{"compound": "a-InGaZnO₄ (6.9 OH/nm²)", "system": "Cl atom (bonded to Si; accepting 2 H bonds from O; one of 2 alike) of intact adsorbed Si2Cl6, adsorbate coverage of 0.86 per nm²", "method": "r2SCAN ΔSCF on r2SCAN+rVV10 geometries", "remark": "not checked against measurements; one small patch, and a learned potential made the glass; the surface is metastable, as it has a lower form; at best metastable, as a reacted form is lower; a bond of the surface opens", "ΔEB(Cl 2p3/2) relative to Si-bonded Cl in Si₂Cl₆ gas [eV]": -3.06, "initial-state contribution to the Cl 2p3/2 core-level shift relative to Cl bonded to Si in gas-phase Si₂Cl₆ [eV]": -1.76, "screening contribution to the Cl 2p3/2 binding energy shift with respect to Cl bound to Si in gaseous Si₂Cl₆ [eV]": -1.30}
{"compound": "clean Mo(110)", "system": "Cl atom (bonded to 3 Mo of the surface) of reacted ClF3 (split into Cl (on Mo) and 3 × F (on Mo)), adsorbate coverage of 0.89 per nm²", "method": "PBEsol ΔSCF on r2SCAN+rVV10 geometries", "remark": "not checked against measurements; other products may be lower", "chlorine 2p3/2 core-electron binding energy shift (ΔCEBE) from Cl bonded to 3 F in gaseous ClF₃, after addition of the work function of the surface without adsorbate [eV]": -8.38}
{"compound": "clean (110)-oriented RuAl surface", "system": "Cl atom (bonded to W, and to Ru of the surface; Cl-W 2.32 Å, Cl-surface Ru 2.41 Å) of intact adsorbed WOCl4, adsorbate coverage of 1.00 per nm²", "method": "PBEsol ΔSCF on r2SCAN+rVV10 geometries", "remark": "not checked against measurements; at best metastable, as a reacted form is lower", "Cl 2p3/2 binding energy shift relative to Cl bonded to W in gas-phase WOCl₄ (work function of the adsorbate-free surface added) [eV]": -1.93}
{"compound": "Si(100)-(2×1):H,NH₂ with one of each on every dimer and all NH₂ along the same edge of the row", "system": "Cl atom (in ClMoO2; bonded to Mo) of the adsorbed product of the step N-H* + MoO2Cl2 → N-MoO2Cl* + HCl, adsorbate coverage of 0.85 per nm²", "method": "HSE06 ΔSCF on r2SCAN+rVV10 geometries", "remark": "not checked against measurements; the product may have lower forms; less sure, as electrons probably drifted into a level that the hole pulls down", "ΔEB(Cl 2p3/2) relative to Mo-bonded Cl in MoO₂Cl₂ gas [eV]": -2.84}
{"compound": "bare NiAl(110)", "system": "Cl atom (in Cl5Si2; bonded to Si; one of 5 alike) of reacted Si2Cl6 (split into Cl5Si2 (on Ni) and Cl (on Al and Ni)), coverage 1.08 per nm²", "method": "PBEsol ΔSCF on r2SCAN+rVV10 geometries", "remark": "not checked against measurements; other products may be lower", "Cl 2p3/2 binding energy shift relative to Cl bonded to Si in gas-phase Si₂Cl₆ (work function of the adsorbate-free surface added) [eV]": -1.89}
{"compound": "bare α-Al2O3(0001)", "system": "Cl atom (bonded to B) of intact adsorbed BCl3, coverage 0.73 per nm²", "method": "r2SCAN ΔSCF on r2SCAN+rVV10 geometries", "remark": "not checked against measurements; at best metastable, as a reacted form is lower; a bond of the surface opens", "ΔEB(Cl 2p3/2) relative to B-bonded Cl in BCl₃ gas [eV]": -1.83, "initial-state contribution to the Cl 2p3/2 core-level shift relative to Cl bonded to B in gas-phase BCl₃ [eV]": -0.49, "screening contribution to the Cl 2p3/2 binding energy shift with respect to Cl bound to B in gaseous BCl₃ [eV]": -1.34}
{"compound": "dried amorphous SiO2, with strained, exposed Si and 1.4 free OH per nm²", "system": "Cl atom (bonded to Si of the surface) of reacted HfCl4 (split into Cl3Hf (on O) and Cl (on Si)), coverage 0.69 per nm²", "method": "PBEsol ΔSCF on r2SCAN+rVV10 geometries", "remark": "not checked against measurements; one small patch, and a learned potential made the glass; the surface is metastable, as it has a lower form; other products may be lower", "ΔEB(Cl 2p3/2) relative to Hf-bonded Cl in HfCl₄ gas [eV]": -0.17}
{"compound": "bare TiN(100)", "system": "Cl atom (bonded to Si, and to Ti of the surface; one of 4 alike) of intact adsorbed SiCl4, coverage 0.86 per nm²", "method": "r2SCAN ΔSCF on r2SCAN+rVV10 geometries", "remark": "not checked against measurements; at best metastable, as a reacted form is lower", "Cl 2p3/2 binding energy shift relative to Cl bonded to Si in gas-phase SiCl₄ (work function of the adsorbate-free surface added) [eV]": -4.36, "initial-state term of ΔEB(Cl 2p3/2) relative to Cl attached to Si in SiCl₄ gas, after adding the work function Φ of the adsorbate-free surface [eV]": -1.49, "screening term in ΔEB(Cl 2p3/2) relative to Si-bound Cl in SiCl₄(g), with the adsorbate-free work function φ added to the Fermi-referenced EB [eV]": -2.87}
{"compound": "hydroxylated (1̄11) face of monoclinic-phase HfO₂ bearing 2.3 terminal and 2.3 bridging OH groups per square nanometer", "system": "Cl atom (bonded to Cl; accepting an H bond from O) of intact adsorbed Cl2, adsorbate coverage of 0.76 per nm²", "method": "PBEsol ΔSCF on r2SCAN+rVV10 geometries", "remark": "not checked against measurements; less sure, as electrons probably drifted into a level that the hole pulls down", "ΔEB(Cl 2p3/2) relative to Cl-bound Cl in Cl₂ gas [eV]": -3.37}
{"compound": "clean Ge(100)-p(2×2) surface with asymmetric dimers", "system": "Cl atom (bonded to Ge of the surface) of the adsorbed product of the step HfCl4 → HfCl3* + Cl*, adsorbate coverage of 0.78 per nm²", "method": "PBEsol ΔSCF on r2SCAN+rVV10 geometries", "remark": "not checked against measurements; the product may have lower forms", "ΔEB(Cl 2p3/2) relative to Hf-bonded Cl in HfCl₄ gas [eV]": -3.22}
{"compound": "AlN(101̄0) surface with every topmost Al capped by one NH₂ and every topmost N by one H", "system": "Cl atom (in Cl3Hf; bonded to Hf; accepting an H bond from N; one of 3 alike) of the adsorbed product of the step N-H* + HfCl4 → N-HfCl3* + HCl, adsorbate coverage of 1.08 per nm²", "method": "HSE06 ΔSCF on r2SCAN+rVV10 geometries", "remark": "not checked against measurements; the product may have lower forms", "ΔEB(Cl 2p3/2) relative to Hf-bonded Cl in HfCl₄ gas [eV]": -3.40}
{"compound": "NiSi(010) (clean surface, Pnma indexing, b = shortest axis)", "system": "Cl atom (bonded to Si, and to Ni of the surface; one of 2 alike) of intact adsorbed SiCl4, adsorbate coverage of 0.89 per nm²", "method": "r2SCAN ΔSCF on r2SCAN+rVV10 geometries", "remark": "not checked against measurements; the thin slab distorts; the surface is metastable, as it has a lower form; at best metastable, as a reacted form is lower", "Cl 2p3/2 binding energy shift relative to Cl bonded to Si in gas-phase SiCl₄ (work function of the adsorbate-free surface added) [eV]": -3.55, "initial-state term of ΔEB(Cl 2p3/2) relative to Cl attached to Si in SiCl₄ gas, after adding the work function Φ of the adsorbate-free surface [eV]": -0.62, "screening term in ΔEB(Cl 2p3/2) relative to Si-bound Cl in SiCl₄(g), with the adsorbate-free work function φ added to the Fermi-referenced EB [eV]": -2.93}
{"compound": "bare Ru(0001)", "system": "Cl atom (bonded to 3 Ru of the surface; one of 2 alike) of reacted SOCl2 (split into OS (on Ru) and 2 × Cl (on Ru)), coverage 0.99 per nm²", "method": "r2SCAN ΔSCF on r2SCAN+rVV10 geometries", "remark": "not checked against measurements; other products may be lower", "Cl 2p3/2 binding energy shift relative to Cl bonded to S in gas-phase SOCl₂ (work function of the adsorbate-free surface added) [eV]": -2.57, "initial-state term of ΔEB(Cl 2p3/2) relative to Cl attached to S in SOCl₂ gas, after adding the work function Φ of the adsorbate-free surface [eV]": 0.37, "screening term in ΔEB(Cl 2p3/2) relative to S-bound Cl in SOCl₂(g), with the adsorbate-free work function φ added to the Fermi-referenced EB [eV]": -2.94}
{"compound": "p(2×2)-O/Ir(111) (0.25 ML, fcc hollow)", "system": "Cl atom (in Cl4Ta; bonded to Ta, and to Ir of the surface; Cl-Ta 2.56 Å, Cl-surface Ir 2.40 Å; one of 2 alike) of reacted TaCl5 (split into Cl4Ta (on Ir and O) and Cl (on Ir)), adsorbate coverage of 0.98 per nm²", "method": "PBEsol ΔSCF on r2SCAN+rVV10 geometries", "remark": "not checked against measurements; other products may be lower", "shift in chlorine 2p3/2 binding energy, referred to the vacuum level by adding the adsorbate-free surface's work function, from the average for nonequivalent Ta-bonded Cl atoms in TaCl₅ vapor [eV]": -2.06}
{"compound": "clean W(110)", "system": "Cl atom (in ClMoO2; bonded to Mo) of the adsorbed product of the step MoO2Cl2 → MoO2Cl* + Cl*, adsorbate coverage of 0.88 per nm²", "method": "RPBE ΔSCF on r2SCAN+rVV10 geometries", "remark": "not checked against measurements; the product may have lower forms", "Cl 2p3/2 binding energy shift relative to Cl bonded to Mo in gas-phase MoO₂Cl₂ (work function of the adsorbate-free surface added) [eV]": -3.71}
{"compound": "amorphous Si₃N₄ surface with 4.3 NH₂ and 4.3 NH groups per nm²", "system": "Cl atom (bonded to Si; Cl-Si 2.04 Å; one of 4 alike) of intact adsorbed Si2Cl6, adsorbate coverage of 0.86 per nm²", "method": "HSE06 ΔSCF on r2SCAN+rVV10 geometries", "remark": "not checked against measurements; one small patch, and a learned potential made the glass; the surface is metastable, as it has a lower form", "ΔEB(Cl 2p3/2) relative to Si-bonded Cl in Si₂Cl₆ gas [eV]": -2.64}
{"compound": "hydroxylated (010) surface of β-Ga₂O₃ with OH densities of 5.8 nm⁻² (terminal) and 5.8 nm⁻² (bridging)", "system": "Cl atom (in Cl3Hf; bonded to Hf; one of 2 alike) of the adsorbed product of the step O-H* + HfCl4 → O-HfCl3* + HCl, adsorbate coverage of 0.73 per nm²", "method": "r2SCAN ΔSCF on r2SCAN+rVV10 geometries", "remark": "not checked against measurements; the product may have lower forms", "ΔEB(Cl 2p3/2) relative to Hf-bonded Cl in HfCl₄ gas [eV]": -2.36, "initial-state contribution to the Cl 2p3/2 core-level shift relative to Cl bonded to Hf in gas-phase HfCl₄ [eV]": -1.44, "screening contribution to the Cl 2p3/2 binding energy shift with respect to Cl bound to Hf in gaseous HfCl₄ [eV]": -0.92}
{"compound": "clean Co(0001)", "system": "Cl atom (bonded to 3 Co of the surface; one of 2 alike) of reacted AlCl3 (split into AlCl (on Co) and 2 × Cl (on Co)), adsorbate coverage of 1.19 per nm²", "method": "RPBE ΔSCF on r2SCAN+rVV10 geometries", "remark": "not checked against measurements; other products may be lower", "Cl 2p3/2 binding energy shift relative to Cl bonded to Al in gas-phase AlCl₃ (work function of the adsorbate-free surface added) [eV]": -2.89}
{"compound": "clean Rh(111)", "system": "Cl atom (in BCl2; bonded to B, and to Rh of the surface; one of 2 alike) of reacted BCl3 (split into BCl2 (on Rh) and Cl (on Rh)), adsorbate coverage of 1.01 per nm²", "method": "r2SCAN ΔSCF on r2SCAN+rVV10 geometries", "remark": "not checked against measurements; other products may be lower", "Cl 2p3/2 binding energy shift relative to Cl bonded to B in gas-phase BCl₃ (work function of the adsorbate-free surface added) [eV]": -2.91, "initial-state term of ΔEB(Cl 2p3/2) relative to Cl attached to B in BCl₃ gas, after adding the work function Φ of the adsorbate-free surface [eV]": 0.26, "screening term in ΔEB(Cl 2p3/2) relative to B-bound Cl in BCl₃(g), with the adsorbate-free work function φ added to the Fermi-referenced EB [eV]": -3.17}